DFT results

* DyNiSi [No. 62]: DFT (r2SCAN) K$_{0}$ 118 GPa
* Ba$_{2}$ZnN$_{2}$ [No. 139], neutral zinc-site vacancy ($\mathrm{V_{Zn}}$), Zn-rich chemical potentials: DFT (r2SCAN) formation enthalpy 1.5 eV
* Mg$_{3}$P$_{2}$ (magnesium phosphide) [No. 164]: hybrid DFT (HSE06) calculated VBM–CBM gap 1.8 eV [experiment: Mg3P2 (Ia-3): band gap 1.6 eV (approximate value)]
* CrB-type scandium monosilicide [No. 63]: DFT (r2SCAN) K$_{0}$ 107 GPa
* B3 magnesium telluride: EOM-CCSD average optical absorption energy of the F center from EOM-CCSD 2.29 eV, EOM-CCSD excitation energy of the lowest F-center sub-band 2.29 eV, splitting of the F-center band components at the EOM-CCSD level 0.00 eV
* MgTi$_{2}$O$_{2}$(PO$_{4}$)$_{2}$ [No. 14]: DFT (r2SCAN) modulus of elasticity in shear 62 GPa, E-modulus 158 GPa
* NaErGeO4 [Pnma], neutral O vacancy: hybrid DFT (HSE06) (remark: 4f moments left out) change in total cell magnetization due to one vacancy 0.00 μB
* Ti5GaSb2 [I4/mcm], (101) surface: DFT (r2SCAN) surface formation energy 1.6 J m⁻²